1. 3-fold coordinated VO with neighboring Ta and La in HfO2 for Δμ(O) = −3 eV: VASP (PBEsol, Makov-Payne) trap depth Et for the first electron 1.46 eV, relaxation energy (1st e⁻) 1.09 eV, defect correlation energy U 0.323 eV, binding energy 1.07 eV